Calculated properties

F8HgKNa2 (space group P2/m, No. 10) was studied in r²SCAN, where its cell volume per atom equals 16 Å³/atom.

C9H17NO2 (space group P-1) was studied in r2SCAN+rVV10, where its energy above the hull (EAH) equals 89 meV/atom, its cohesion energy equals 4.42 eV atom⁻¹ and its density equals 1.24 g cm⁻³.

Within r²SCAN, BLa2MnPt6 (space group R-3m, No. 166) is found to have a density of states at the Fermi level with spin-orbit coupling of 0.36 per eV per atom and an atomization energy per atom with SOC of 5.69 eV atom⁻¹.

Within r²SCAN, Ir3LaP (space group I4mm, No. 107) is found to have an avg. Bader charge (La) of 1.62 e, an avg. Bader charge (Ir) of -0.55 e and an avg. Bader charge (P) of 0.02 e.

Within r²SCAN, Ni2SiP (space group P21/c) is found to have an ε2 at 3 eV excluding the intraband (Drude) term of 11 and an ε2 at 5 eV excluding the intraband (Drude) term of 14.

AgBaP (space group I41md, No. 109) was studied in r2SCAN+rVV10, where its energy separation between the two highest valence bands equals 0.28 eV.

La2CuTe4 (space group P21/m) was studied in r2SCAN+rVV10, where its orbital-resolved DOS at EF for La 5d (eV⁻¹ per La atom) equals 0.11, its orbital-resolved DOS at EF for La 4f (eV⁻¹ per La atom) equals 0.039, its orbital-resolved DOS at EF for Cu 3d (eV⁻¹ per Cu atom) equals 0.044, its orbital-resolved DOS at EF for Te 5s (eV⁻¹ per Te atom) equals 0.004 and its orbital-resolved DOS at EF for Te 5p (eV⁻¹ per Te atom) equals 0.095.

Within r2SCAN shifted to the HSE06 gap, Ca3MoO6 (space group R-3) is found to have a lowest photon energy with direct absorption coefficient α_dir ≥ 1 μm⁻¹ of 4.13 eV, a computed E_onset − Eg of 0.11 eV, a lowest photon energy with direct absorption coefficient α_dir ≥ 10 μm⁻¹ of 4.35 eV, a direct absorption coefficient at 589 nm of 0.00 per μm and a maximum theoretical PV efficiency for a 0.5-micrometer-thick absorber (direct absorption only) of 0.0 %.